DFT results

Formula	Space group	Case	Theory	Remark	Result
orthorhombic Al5P2AsSb2	Imm2	(100)-oriented surface, 4.1 Å thick film	HSE06	-	calculated smallest valence-to-conduction band gap at the same k-point 2.584 eV
rhombohedral SrB2MnO6	R-3	neutral antisite Mn on the Sr sublattice, 40-atom supercell, referenced to the pure elements	PBEsol	-	formation enthalpy 5.37 eV
intermetallic PdZn5	-	(010) thin film, roughly 12 Å in thickness, outermost Zn sites occupied by Cd	PBEsol	-	N(E) within ~0.2 eV of E_F 0.288 states/eV per atom
Ga4PSb3	R3m	In substituting for Ga (site 1 of 4), 1 in 16	PBEsol	-	energy of substitution 0.46 eV
rhombohedral intermetallic Pt5Cu3	R-3m	-	r2SCAN	-	a-axis lattice constant 5.444 Å; length of lattice vector c 13.15 Å
tetragonal Cu4MnSe4 (copper manganese selenide)	I-42m	(001)-oriented surface, 22.2 Å thick film	r2SCAN	-	N(E) within ~0.2 eV of E_F 0.470 states/eV per atom; spin polarization near the Fermi level 56.28 %; largest local magnetic moment (spin contribution) 3.864 μ_B
tetragonal PbTiO3	P4mm	H substituting for O (1-fold site), 1 in 18	HSE06	doubtful: it relaxed to a cell whose proportions differ from the given one's by over 8%	calculated largest energy gap near the Fermi level 1.665 eV; calculated HOMO-LUMO energy gap ΔE_HL 1.665 eV; total spin moment per cell 1 μ_B; largest local magnetic moment (spin contribution) 0.704 μ_B
monoclinic Sc6As2S	C2/m	(110)-oriented surface, 14.1 Å thick film	optPBE-vdW	-	E_vac − E_F 3.59 eV
tetragonal YScN2 (yttrium scandium nitride)	I41/amd	(110)-oriented surface, 9.9 Å thick film	HSE06	-	electron affinity (EA) 1.92 eV
monoclinic In5Al2P4Sb3	Cm	neutral antisite In on the Al sublattice (next to 4 P), 42-atom supercell, referenced to the pure elements	PBEsol	-	formation enthalpy 0.27 eV
trigonal BaPb2S3 (barium lead sulfide)	P-3m1	neutral antisite Pb on the S sublattice (next to 6 Pb), 24-atom supercell, referenced to the pure elements	r2SCAN	-	formation enthalpy 3.63 eV
tetragonal V2MoO6 (vanadium molybdenum oxide)	P42/mnm	(001)-oriented surface, 16.5 Å thick film	HSEsol	-	magnetic moment 0.44 Bohr magnetons per atom